LAK on r2SCAN geometries run on a-InGaZnO (In:Ga:Zn = 3:1:1), O atom (bonded to 2 In and 1 Ga; to 3 In and 1 Ga without the defect; 3.41 Å from the defect) at an O vacancy holding one H (charge -1; as H on metal; the missing O was bonded to 4 In; nearest metals In at 2.2 Å, In at 2.3 Å, In at 2.5 Å, In at 2.6 Å and Ga at 3.5 Å) (remark: such values missed their lab check; a learned potential made the glass; it may ionize in a larger cell; metals trap two of the electrons, and in HSE06 such forms are almost never as stable as charge +1) finished: quadrupole coupling C_Q of ¹⁷O = 3.04 MHz
CCSD(T)//ωB97X-D3(BJ) run on gas-phase dissociative electron attachment e⁻ + Y(NH2)(OEt)2 → Y(OEt)2 + NH2⁻ (remark: not checked against measurements) finished: thermochemical threshold energy at 0 K = 3.31 eV
r2SCAN on HSE06 geometries run on α-Al2O3 (R-3c), C on O's site next to Ge on Al's site, charge 0, spin 1/2, about C1 symmetry, nucleus: Al with 5 O at 1.85 to 2.03 Å and 1 C at 2.00 Å, 2.0 Å from the atom with the most spin (remark: the isotropic part lacks core polarization) finished: isotropic ²⁷Al hyperfine coupling a = 23.0 MHz, axial ²⁷Al hyperfine coupling b (A∥ = a + 2b) = 4.52 MHz
LAK ΔSCF on r2SCAN geometries run on a-InGaZnO (In:Ga:Zn = 4:1:1), metal atom (of those within 4 Å) whose 1s level changes most at an O vacancy (charge +2) (remark: not checked against measurements; a learned potential made the glass; without the cell's charged background, about 0.2 eV higher per unit of positive charge; most sites include a lasting rearrangement of the glass) finished: core-level In 3d binding-energy shift (relative to its element's mean in the defect-free film, mean over 22 sites where that is In) = 0.43 eV, core-level In 3d binding-energy shift (relative to its element's mean in the defect-free film, lowest of 22 sites where that is In) = -0.68 eV, core-level In 3d binding-energy shift (relative to its element's mean in the defect-free film, highest of 22 sites where that is In) = 0.90 eV